First-principles data

## orthorhombic Y6BiAs4 in Cmcm
r²SCAN+rVV10 results
nearest neighbours (Y–As): 2.78 Å
nearest neighbours (Y–Bi): 3.13 Å